Computed values

At the ωB97M-V//PBE0-D3(BJ) level, the gas-phase reaction [AlCl2(NH2)]2 → 2 AlCl2(NH2) (remark: not checked against measurements) shows a dissociation enthalpy at 298 K of 275.5 kJ/mol, a Gibbs energy of reaction at 298 K and 1 bar of 214 kJ/mol, a Gibbs energy of reaction at 500 K and 1 bar of 169 kJ/mol and a Gibbs energy of reaction at 700 K and 1 bar of 124 kJ/mol.
At the PBE0-D3(BJ) level, the gas-phase reaction BiCl2(NEtMe) → BiCl2 + NEtMe (remark: not checked against measurements) shows a bond dissociation enthalpy at 298 K of 178.7 kJ/mol and a reaction entropy at 298 K and 1 bar of 189 J/(mol K).
At the optB88-vdW//rev-vdW-DF2 level, the reaction Mo(CO)6* + O* → Mo(CO)5* + CO2* on Mo(321) (remark: this method puts whole depositions too far uphill) shows a reaction energy (each species adsorbed separately) of 0.21 eV.
At the r²SCAN+rVV10 level, one CH4 molecule in OSG (SiCOH) with a Si-CH₂-Si to Si-O-Si ratio of 1:3 (Si₃₂C₁₆O₄₈H₃₂ cell) (at one cell's bottleneck, in a ring of 8 Si, 3 C and 5 O atoms, centred 1.76 Å from the nearest atom of the undisturbed glass, closest contact H to H 1.90 Å, at the transition state) (remark: the glass is a bond-switching model) shows a harmonic wavenumber of the guest with the glass held still (13th highest mode) of 230 cm-1 and a harmonic wavenumber of the guest with the glass held still (14th highest mode) of 170 cm-1.
According to ωB97X-D3(BJ), gaseous VOF2⁺ (singlet, cation of: difluorooxovanadium) has a V-O distance of 1.508 Å, a V-F distance (center to ligand) of 1.671 Å, a F-V-F angle of 118 degrees and a F-V-O angle of 109 degrees.
According to r²SCAN ΔSCF, a Ga atom (with a share of the trapped electrons; neighbours O at 1.93, 1.95, 2.05 and 2.12 Å; nearest metal Zn at 2.66 Å; 1.61 Å from the defect) at an O vacancy (charge 0; the missing O was bonded to 1 Ga and 2 Zn; nearest metals Ga at 1.6 Å, Zn at 1.7 Å, Zn at 1.7 Å, Zn at 3.0 Å and Zn at 3.2 Å) in amorphous In-Ga-Zn-O (In:Ga:Zn = 5:1:3) (remark: not checked against measurements; a learned potential made the glass) has a core-level Ga 2p binding-energy shift (relative to its element's mean in the defect-free film) of 0.00 eV.
According to HISS, one N atom replacing one O atom in amorphous In-Ga-Zn oxide (In:Ga:Zn atomic ratio 1:4:1) (at an O site originally bonded to Zn at 1.96 Å, Zn at 1.98 Å, Ga at 2.02 Å, In at 2.17 Å) (remark: a learned potential made the glass; not checked against measurements, and a related check on crystals missed; a single hole may be bound too weakly; one site in one model; includes a lasting rearrangement of the glass) has a transition level below conduction band (+1/0) of 1.14 eV and a transition level above valence band (+1/0) of 2.79 eV.
According to transition-state theory on r²SCAN+rVV10, the reaction Ru(EtCp)2 → C14H17Ru* + H* (by C-H scission; Ru(EtCp)2 = bis(ethylcyclopentadienyl)ruthenium) at a full inhibitor layer of 1-hexyne (bound by BuCCH → C6H9* + ½ H2; 6.1 per nm²), less one molecule per cell, on bare Cu(111) (1.48 nm² cell, gas at 10 Pa) (remark: not checked against measurements; the inhibitors move aside, over an unknown barrier; with estimated vibrations) has a Arrhenius activation energy of the reaction from the adsorbed state (250 °C) of 2.16 eV, a log10 of the prefactor of the reaction from the adsorbed state in s⁻¹ (250 °C) of 13.9, a log10 of the rate constant of the reaction from the adsorbed state in s⁻¹ (250 °C) of -7.0, a log10 of the reverse rate constant in s⁻¹ (250 °C) of 5.9 and a log10 of the reaction probability per collision (250 °C) of -19.2.
At the r²SCAN+rVV10 level, a surface Co atom (bonded to 7 Si, and to Si of the adsorbate; 0.5 Å below the adsorbate-free surface's top heavy atom) beside reacted SiH2(NHtBu)2 (split into C8H21N2Si (on Co and Si) and H (on Co and Si)) on clean CoSi₂(111) with the surface stacking sequence Si/Co/Si (coverage 0.91 per nm²) (remark: other products may be lower) shows a shortest bond length Co-Si of 2.22 Å, a longest bond length Co-Si of 2.41 Å and a bond length Co-Si (to the adsorbate) of 2.28 Å.
At the harmonic transition-state theory on rev-vdW-DF2 level, the reaction CH2CH* → C2H2* + H* on Al/Sc-terminated Al3Sc(111) (remark: this method missed its lab check on barriers) shows a log10 of the forward rate constant in s⁻¹ (200 °C) of 9.2, a log10 of the forward rate constant in s⁻¹ (300 °C) of 9.9, a log10 of the forward rate constant in s⁻¹ (400 °C) of 10.4 and a log10 of the backward rate constant in s⁻¹ (300 °C, per site at unit coverages) of 6.8.
According to PBE0-D3(BJ), gaseous CrF4 has a dipole moment of 0.00 D, a HOMO energy of -10.05 eV, a computed HOMO-LUMO gap of 5.88 eV, a zero-point energy of 24.8 kJ/mol, a standard entropy at 298 K of 317 J/(mol K) and a harmonic wavenumber of the strongest infrared band of 803 cm-1.
At the scalar-relativistic MP2 level, a pair of neutral P and Pd atoms in vacuum (lowest electronic state found, spin-unrestricted) (remark: unlike r2SCAN's) shows a net number of unpaired spins (0.3 Å apart) of 1, a net number of unpaired spins (1.5 Å apart) of 1, a net number of unpaired spins (1.6 Å apart) of 1, a net number of unpaired spins (1.8 Å apart) of 1 and a net number of unpaired spins (2 Å apart) of 1.
According to r²SCAN+rVV10//rev-vdW-DF2, C-covered Rh(111) surface (atomic C adlayer) (1.01 nm² cell) (remark: the surface itself rearranges; the slab's lower magnetic state isn't used) has a mean formation energy per adsorbate (12.9 per nm², against CH4(g) and H2(g)) of 2.74 eV.
At the TASK level, an O vacancy with added SH near the a-Al₂O₃/a-InGaZnO₄ interface (0.6 Å into the amorphous Al2O3 from interface 1) (remark: one site in one model; a metastable level in HSE06; the glass itself may hold the carrier; the passivant doesn't stay bonded at the defect; the same calculation in HSE06 missed its lab check) shows a transition level above valence band of amorphous InGaZnO4 (+3/+2) of 1.82 eV.
At the CCSD(T)//ωB97X-D3(BJ) level, e + AsH₂(SiH₃) → SiH₃ + AsH₂+ + 2e (dissociative ionization, gas phase) (remark: not checked against measurements) shows a thermochemical threshold energy at 0 K of 12.06 eV.
According to r2SCAN, an O atom (bonded to 2 In, 1 Ga and 1 Zn; 3.04 Å from the defect) at interstitial H (charge -1; as H on metal; nearest metals Ga at 1.7 Å, In at 2.0 Å, In at 2.4 Å, In at 3.2 Å and Ga at 3.4 Å) in amorphous InGaZnO₄ with a low mass density of 4.75 g cm⁻³ (remark: such values missed their lab check; a learned potential made the glass; usually not the lowest form at this charge; the sign means little, as η is near 1) has a quadrupole coupling C_Q of ¹⁷O of -2.70 MHz and a field-gradient asymmetry η of 0.91.
At the r²SCAN+rVV10 level, the reaction O-H* + TiCl4 → O-TiCl3* + HCl (first ligand exchange) on anatase TiO₂(001) with a terminal hydroxyl coverage of 4.7 OH/nm² (1.28 nm² cell) (remark: other bonds change too) shows a zero-point correction to the transition-state energy (relative to the separated reactants) of -0.07 eV and a zero-point correction to the reaction energy (from the separated reactants to the separated products) of -0.11 eV.
According to HSE06, B in an interstitial position (Bᵢ) in hexagonal germanium(IV) oxide (with the pure elements as reservoirs) (remark: a lower state may be missing; not checked against measurements) has a formation energy with Fermi level at valence band top (charge +3) of -8.46 eV and a formation energy with Fermi level at valence band top (charge -1) of 6.20 eV.
According to HSE06 ΔSCF on r²SCAN+rVV10 geometries, a surface Si atom (bonded to H and 3 N; 2.2 Å below the adsorbate-free surface's top heavy atom) beside reacted SiHMe3 (split into C3H9Si (on N) and H (on Si)) on a-Si₃N₄ with 4.3 NH₂ sites and 4.3 NH sites per nm² of surface (coverage 0.86 per nm²) (remark: its lab check passed, but had no case like this; one small patch, and a learned potential made the glass; the surface is metastable, as it has a lower form; other products may be lower) has a core-level Si 2p3/2 binding energy (from the vacuum level of the adsorbate-free surface, calibrated to one measured line) of 104.73 eV and a core-level Si 2p3/2 binding-energy shift (relative to the substrate's own line) of -0.54 eV.
At the r²SCAN+rVV10//rev-vdW-DF2 level, solid Pd(C8H5F3NO)2 (C8H5F3NO has SMILES [O-]C(=Cc1ccccn1)C(F)(F)F) (molecular crystal, space group P-1, 2 formula units per primitive cell) (remark: the same calculation in rev-vdW-DF2 missed its lab check on differences between like compounds) shows a static sublimation energy (no vibrations) of 166.9 kJ/mol and a sublimation enthalpy at 298 K (estimated as the static energy minus 2RT) of 161.9 kJ/mol.
At the B2GP-PLYP-D3(BJ)//ωB97X-D3(BJ) level, dissociative electron ionisation of an isolated RuO(OH) molecule giving neutral Ru(OH), O⁺ and 2 outgoing electrons (remark: not checked against measurements; a ground state's spin is unsure) shows a thermochemical threshold energy at 0 K of 19.18 eV.
At the HSE06 level, Cl interstitial in amorphous In-Ga-O (In:Ga = 1:5) (at a site where it rests at charge -1 as a chloride ion, with Cl bonded to In at 2.54 Å, Ga at 2.66 Å, Fermi level at the conduction band minimum, against ½Cl2) (remark: a learned potential made the glass; not checked against measurements; one site in one model) shows a formation energy (charge -1) of -0.65 eV.
At the PBEsol + Boltzmann transport with a constant mean free path level, Li3Ga2 (space group R-3m) (r2SCAN structure) (remark: the same calculation in r2SCAN missed its lab check) shows an apparent carrier density from the size of the mean Hall coefficient at 295 K of 2.00 ×10²² cm⁻³ and a Hall mobility at 295 K per nm of mean free path of 2.02 cm²/(V s).
At the r²SCAN on HSE06 geometries level, a pair made of a substitutional In atom and a substitutional In atom (In_Si–In_Si) in diamond cubic elemental silicon (space group Fd-3m) (charge -1, spin 1/2, about D3d symmetry, nucleus: In with 3 Si at 2.51 Å and 1 In at 2.78 Å, part of the defect and with the most spin, mean of 2 alike) shows a net spin on the atom (in its Voronoi cell) of 0.241 electrons.